Computed values

With HSE06@PBE, we obtain for a two-dimensional (2D) nanosheet of Bi₂Sb₂Se₃Te₃ an ionization energy of 5.5 eV.
Calculations on the ZrSiC₂ (101̄0) surface [P6₃mc, no. 186] (11.5 Å film) with GGA-PBE yield an ionization energy of 2.7 eV.
Calculations on the (001) surface of galena (lead sulphide) (14.6 Å film) with HSE yield an ionization energy of 4.4 eV. As measured, PbS (Fm-3m) has an ionisation energy of 5 eV (photoemission threshold).
Calculations on the (010) surface of alpha-ScHO2 [Pnma] (4.9 Å film) with LDA yield an ionization energy of 5.6 eV.
With HSE06@PBE, we obtain for the (11-20) surface of CaCd2As2 [P-3m1] (8.9 Å film) an ionization energy of 4.6 eV.
Calculations on the (100) surface of NaZnSb [P4/nmm] (8.8 Å film) with GGA-PBEsol yield an ionization energy of 3.4 eV.
Calculations on a two-dimensional (2D) nanosheet of ZrPtSe₄ with HSE06@PBE yield an ionization energy of 5.3 eV.
Calculations on the (010) surface of SnGe2Se3 [Cm] (6.0 Å film) with HSEsol yield an ionization energy of 4.9 eV.